Calculated properties

SCAN run on SSe5Sn2Ta [No. 156], -1.5% biaxial strain in the (0001) plane finished: N(E) within ~0.2 eV of E_F = 0.250 states/eV per atom
PET-MAD-S 1.6 (machine-learned potential) run on Al2As3In4Sb3 [No. 156] finished: elastic modulus C44 = 21.38 GPa, Poisson's ratio (Hill) = 0.292, calculated Vickers hardness (empirical relation) = 3.800 GPa, aggregate compressional wave velocity V_P = 4.077 km s⁻¹, S-wave velocity of the polycrystalline material = 2.211 km s⁻¹, θ_D from elastic constants = 237.3 K
DFT-r2SCAN run on FeSbTe [No. 14] finished: V/N = 20.3 Å3/atom
DFT-r2SCAN run on HgMg5Se4Te2 [No. 156] finished: E_f = -1.12 eV/atom
DFT (LDA) run on MnSbSr [No. 129], at 4.5 GPa finished: V/N = 23.0 Å3/atom
SevenNet-0 (machine-learned potential) run on LaO6V2 [No. 12] (remark: doubtful: it relaxed to a cell whose proportions differ from the given one's by over 8%) finished: V/N = 16.7 Å3/atom
PBEsol+DMFT run on CoMn2Pb3 [No. 65] finished: calculated energy band gap = 0.00 eV
DFT-PBEsol run on Ag6Co5Cu [No. 65] finished: E_f = 0.43 eV/atom